- initially bare α-Al2O3(0001), after replacing 10.2 O per nm² by S, 1.37 nm² supercell: rev-vdW-DF2//r2SCAN+rVV10 (remark: a rebuilt layer, which a real surface needn't reach) shift of the vacuum level from the unmodified surface, relative to the potential deep in the slab 2.08 eV
- CoAl (Pm-3m), under a constant hydrostatic pressure of 4 GPa, in tension along [100], other stresses relaxed, stress and strain counted from the hydrostatic state: r2SCAN (remark: run without spin, though a magnetic state lies lower at the highest stress; past the first instability in r2SCAN) ΔV/V_0 at 57.5% tensile strain 23.8 %, ΔV/V_0 at 60% tensile strain 25.2 %, ΔV/V_0 at 62.5% tensile strain 26.9 %, ΔV/V_0 at 65% tensile strain 28.3 %, ΔV/V_0 at 67.5% tensile strain 29.8 %, ΔV/V_0 at 70% tensile strain 31.4 %
- O-on-N substitution close to the Al2O3/GaN(0001) heterointerface, depth 4.1 Å in the GaN, Ga-polar (0001) face against Al2O3, interface 1: TASK (remark: one site in one model; shallow levels aren't counted) q (E_VBM ≤ E_F ≤ E_CBM, GaN) 1 e
- amorphous In-Zn mixed oxide with a molar In-to-Zn ratio of 1:3, H atom (neighbours Zn at 1.59 Å (which has 3 O), Zn at 1.68 Å (3 O), In at 2.40 Å (4 O); nearest O at 2.49 and 2.56 Å) at an O vacancy holding one H (charge -1; as H on metal; the missing O was bonded to 1 In and 3 Zn; nearest metals In at 1.7 Å, Zn at 1.9 Å, Zn at 2.0 Å, Zn at 2.2 Å and Zn at 3.1 Å): r2SCAN (remark: such values missed their lab check, which had only other elements; a learned potential made the glass; it may ionize in a larger cell; metals trap two of the electrons, and in HSE06 such forms are almost never as stable as charge +1) C_Q(²H) 0.092 MHz, EFG asymmetry parameter η 0.20
- clean monoclinic HfO2(001) surface, Zr atom (bonded to 4 Cl, and to 2 O of the surface) of intact adsorbed ZrCl4, adsorption density 0.95 nm⁻²: r2SCAN+rVV10 (remark: the surface is metastable, as it has a lower form; partly dissociated, with a bond stretched by over 18%; a bond of the surface opens) smallest bonded Zr–Cl distance 2.37 angstrom, longest Zr–Cl bond 2.76 angstrom, min. Zr-O bond length (to surface) 2.00 angstrom, maximum Zr–O bond distance to the substrate 2.01 angstrom, height z (z = 0 at the top heavy atom of the adsorbate-free surface) 1.5 angstrom
- amorphous InGaZnO_x (In/Ga/Zn molar ratio 1/4/1), O atom (bonded to 2 Ga and 1 Zn; 3.93 Å from the defect) at interstitial H (charge +1; as a hydroxyl; nearest metals Ga at 2.3 Å, Ga at 2.6 Å, In at 2.7 Å, Zn at 3.0 Å and Ga at 3.2 Å): r2SCAN (remark: not checked against measurements; a learned potential made the glass; without the cell's charged background, about 0.2 eV higher per unit of positive charge; with the core hole its sign may differ) initial-state contribution to the O 1s binding energy shift from the average over O atoms in the defect-free film -0.19 eV, O 1s binding energy shift without final-state effects, relative to the same atom in the absence of the defect 0.22 eV
- amorphous InGaZnO_x (In/Ga/Zn molar ratio 1/2/1), O atom (bonded to 1 In, 1 Ga and 1 Zn at 1.88 to 2.15 Å), undefected host, quenched structure no. 7: r2SCAN (remark: such values missed their lab check; a learned potential made the glass; the sign means little, as η is near 1) NQCC C_Q for ¹⁷O 3.92 MHz, EFG asymmetry parameter η 0.99
- SiH2I2 on the Sc/Si-terminated ScSi(010) surface (c < a < b setting): detailed balance with unit sticking on optB88-vdW//rev-vdW-DF2 (remark: the same calculation in rev-vdW-DF2 missed its lab check on binding energies; an adsorbate has partly split; some starts fell apart, so it may be short-lived) log10 k_des(200 °C) in s⁻¹ -19.5, log10 k_des(300 °C) in s⁻¹ -13.2, log10 k_des(400 °C) in s⁻¹ -8.9
- amorphous In2O3, In atom (with a share of the trapped electrons; neighbours O at 2.08, 2.22 and 2.26 Å; nearest metal In at 2.93 Å; 3.18 Å from the defect) at interstitial H (charge -1; as a hydroxyl; nearest metals In at 2.4 Å, In at 2.6 Å, In at 2.6 Å, In at 2.9 Å and In at 2.9 Å): r2SCAN (remark: a learned potential made the glass; it may ionize in a larger cell; metals trap two of the electrons, and in HSE06 such forms are almost never as stable as charge +1; includes a lasting rearrangement of the glass) change in atomic-sphere s occupancy Δn_s (same atom, with the defect minus without) 0.17
- gas-phase abstraction Ti(N(CH3)2)2Cl2 + O → Ti(CH3NCH2)(N(CH3)2)Cl2 + OH: PW6B95-D3(BJ)//ωB97X-D3(BJ) (remark: the same calculation in ωB97M-V missed its lab check on transition metals' reaction enthalpies) 298 K reaction enthalpy -109.3 kJ/mol
- amorphous InGaZnO_x (In/Ga/Zn molar ratio 3/2/1), O atom (bonded to 3 In and 1 Zn; 2.54 Å from the defect) at interstitial H (charge -1; as a hydroxyl; nearest metals In at 2.4 Å, Zn at 2.4 Å, In at 2.5 Å, Ga at 2.6 Å and In at 3.1 Å): LAK on r2SCAN geometries (remark: such values missed their lab check; a learned potential made the glass; metals trap two of the electrons, and in HSE06 such forms are almost never as stable as charge +1) NQCC C_Q for ¹⁷O 1.71 MHz
- hydrogenated amorphous silicon (a-Si:H) containing 10% hydrogen (H12Si108 supercell), reaction Si-H + HBr → Si-Br + H2 of one molecule with one Si-H bond, one 1.5 Å Si–H bond chosen for a low-energy product, attacked Si bonded to 1 H and 3 Si, leaving H bonded to 1 Si: PBE0-D3(BJ) on r2SCAN+rVV10 geometries (remark: barely checked against measurements; a learned potential made the glass; some cells of the glass have a lower form; probably about 0.2 eV too low, to judge by coupled cluster on molecules) relative TS energy ΔE_TS (w.r.t. the gas-phase reactant and guest-free glass) 0.83 eV
- In at the coincidence interface of Cu(111) with two sheets of graphene, 0.66 nm² per solute atom, 12:13 coincidence of surface unit cells, 16.1° in-plane rotation, strain in graphene of -1.5% and -1.5%: r2SCAN+rVV10 (remark: not checked against measurements; an idealized interface, with no sites tried inside the graphene) fracture-surface segregation energy of a solute in Cu, from a bulk substitutional site to the Cu fracture surface, negative if bound -1.26 eV
- Al3Pt2 (No. 164), isolated [0001] wire in vacuum, 0.97 nm in diameter,, 24 atoms/cell, cell formula Al14Pt10: r2SCAN average relaxation-induced bond strain with respect to the ideal as-cut geometry -1.5 %, maximum transverse internuclear separation d_max in the wire 8.5 angstrom
- bond-breaking step SiIN(CH3)2* → N(CH3)2* + SiI* on the Mo/Si-terminated (110) slab of tetragonal MoSi2: RPBE//rev-vdW-DF2 (remark: an adsorbate has partly split) activation barrier relative to the adsorbed reactant 0.95 eV
- the reaction POF3* → PF3* + O* on Pt(111): rev-vdW-DF2 (remark: the barrier may be too low, as DFT didn't follow the whole path) transition-state O–P bond length for the bond being broken 2.55 angstrom, imaginary frequency of the transition state (magnitude, rigid slab) 6 cm⁻¹, net atomic Bader charges summed over the adsorbate in the transition state -0.41 e, zero-point energy correction to the forward activation energy -0.05 eV